Computed values

V-Ir compound VIr$_{2}$ in I4$_{1}$/amd, (001) slab, thickness t = 17.3 Å
functional: DFT-r2SCAN
surface energy σ: 3.5 J/m²

niobium mononitride in P-62m, neutral vacancy on the niobium sublattice (3-fold site), 36-site supercell
functional: DFT (LDA)
density of states within about 0.4 eV of the Fermi energy: 0.234 states/eV per atom

Hf-Zr-Zn-Bi compound Hf$_{3}$Zr$_{3}$ZnBi$_{2}$ in P31m, tin-for-bismuth substitution, 1 out of 12
functional: DFT-r2SCAN
density of states within about 0.4 eV of the Fermi energy: 0.565 states/eV per atom

AgSn in P63/mmc
functional: DFT-r2SCAN
density of states within about 0.4 eV of the Fermi energy: 0.348 states/eV per atom

BaScAuSe$_{3}$ (barium scandium gold selenide) in P2$_{1}$/m, (010) slab, thickness t = 8.1 Å
functional: HISS
E$_{vac}$ − E$_{CBM}$: 2.8 eV

Na$_{3}$SbCo$_{2}$O$_{6}$(010) surface in C2/m, thickness t = 13.6 Å
functional: HISS
ionisation energy: 5.7 eV

MgCd$_{4}$Se$_{2}$Te$_{3}$(11-20) surface in R3m, thickness t = 6.7 Å
functional: DFT (LDA)
surface energy σ: 0.5 J/m²

Sc-Ir-Ga compound ScIr$_{2}$Ga$_{4}$ in R-3m, silicon-for-gallium substitution (10-fold site), 1 out of 16
functional: DFT-HSE06
density of states within about 0.4 eV of the Fermi energy: 0.339 states/eV per atom

Ti-Nb-Sn compound Ti$_{2}$NbSn in Cmcm
functional: MACE-MPA-0 (machine-learned potential)
average volume per atom: 18 Å³/atom

Zr$_{6}$N (zirconium nitride) in C2/m, phosphorus-for-nitrogen substitution, 1 out of 4
functional: optPBE-vdW
density of states within about 0.4 eV of the Fermi energy: 0.994 states/eV per atom

Mg2Cd4SeTe5 in P3m1, As substituting for Te (site 1 of 5), 1 in 15
functional: DFT-HSE06
theoretical largest energy gap near the Fermi level: 1.426 eV
theoretical HOMO-LUMO gap: 0.000 eV

Cd$_{2}$ZnS$_{3}$ (cadmium zinc sulfide) in P6$_{3}$mc, (10-10) slab, thickness t = 3.5 Å
functional: HSE12
theoretical band gap: 3.5 eV